DFT results

cubic carbon (C) (Fd3̄m), Hᵢ–Mg_C, in its lowest form at each charge
functional: HSE06
remark: the spin is unsure
CTL (+1/0) referenced to the valence band edge, cell volume changed hydrostatically by -1.5%: 1.144 eV
CTL (+1/0) referenced to the valence band edge, cell volume changed hydrostatically by +1.5%: 1.171 eV
thermodynamic transition level +1/0 above the valence band edge for +2% biaxial strain on (001), in the most stable defect orientation: 0.866 eV
defect level E(+1/0) − Ev in the most stable orientation, uniaxially stressed along [110] to -1% strain: 1.044 eV
defect level E(+1/0) − Ev in the most stable orientation, uniaxially stressed along [110] to +1% strain: 1.065 eV

aluminum nitride (AlN), Y_Al–Mg_Al, in its lowest form at each charge
functional: HSE06
remark: not checked against measurements
CTL (+1/0) referenced to the valence band edge, cell volume changed hydrostatically by -1.5%: 0.086 eV
CTL (+1/0) referenced to the valence band edge, cell volume changed hydrostatically by +1.5%: 0.101 eV
thermodynamic transition level ε(+1/0) relative to the valence band maximum under -2% biaxial strain in the (001) plane: 0.298 eV
defect level E(+1/0) − Ev in the most stable orientation, uniaxially stressed along [100] to -1% strain: 0.151 eV
defect level E(+1/0) − Ev in the most stable orientation, uniaxially stressed along [100] to +1% strain: 0.071 eV